Simulation summary

When NaB<sub>3</sub>H<sub>8</sub> (sodium octahydridotriborate) (space group Pmn2<sub>1</sub>) is calculated with r2SCAN+rVV10 and r2SCAN, the strongest infrared line is 2466 cm-1, the strongest infrared line's intensity is 517 km/mol, the total infrared intensity is 2669 km/mol and the highest polar longitudinal frequency is 2559 cm-1.